r²SCAN predicts that SrCu₂GeS₄ in #154 (uniaxial strain ∥ [112̄0]: +1.5%) has a total energy per atom referenced to zero strain of 1.118 meV per atom and a uniaxial stress (tension positive) of 1.239 GPa. r²SCAN+D3(BJ) gives C₆H₇N₃O₃ in #14 (biaxially strained by +1.6% in the (001) plane, cell otherwise fixed) a total energy per atom referenced to zero strain of 0.758 meV per atom and a mean biaxial stress (tension positive) of 0.835 GPa. PET-OMat-S (machine-learned potential) gives TiWMoCo in #44 (uniaxial strain ∥ [010]: -0.5%) a total energy per atom referenced to zero strain of 0.226 meV per atom and a uniaxial stress (tension positive) of -0.939 GPa. rev-vdW-DF2 gives Sn₂PtTe₆ in #164 (biaxially strained by -3.6% in the (101̄0) plane, cell otherwise fixed) (remark: doubtful) a total energy per atom referenced to zero strain of 31.54 meV per atom. SG4 predicts that Pb₅SnSe₆ in #164 (ε = +3% along [0001], all other strain components zero) has a total energy per atom referenced to zero strain of 5.583 meV per atom and a uniaxial stress (tension positive) of 2.156 GPa. GGA-PBEsol gives InGaB4As6 in Cm (-3% uniaxial strain along [001]) a total energy per atom referenced to zero strain of 9.515 meV per atom and a uniaxial stress (tension positive) of -5.947 GPa. r²SCAN predicts that K2Fe2AlGaH12 in C2 (+1.5% biaxial strain in the (001) plane) has a total energy per atom referenced to zero strain of 1.123 meV per atom and a mean biaxial stress (tension positive) of 1.333 GPa. GGA-PBEsol gives YIn₅AlN₇ in #160 ((0001) plane strained biaxially by +2%) a total energy per atom referenced to zero strain of 11.48 meV per atom and a mean biaxial stress (tension positive) of 7.441 GPa. r²SCAN predicts that In₄GaAsSb₄ in #44 ((001) plane strained biaxially by +1.6%) (remark: doubtful) has a total energy per atom referenced to zero strain of 3.252 meV per atom. r²SCAN predicts that Sn₄Ge₁₀SiC in #1 ((001) plane strained biaxially by -2.25%) has a total energy per atom referenced to zero strain of 10.88 meV per atom and a mean biaxial stress (tension positive) of -3.275 GPa. r²SCAN gives Nb2V3Fe in R-3m (+1.6% biaxial strain in the (0001) plane, other dimensions held) (remark: doubtful) a total energy per atom referenced to zero strain of 9.746 meV per atom. SevenNet-l3i5+D3(BJ) (machine-learned potential) predicts that Cd₄Mg₃S₂Se₅ in #160 ((112̄0) plane strained biaxially by +1.2%) has a total energy per atom referenced to zero strain of 2.234 meV per atom and a mean biaxial stress (tension positive) of 1.432 GPa.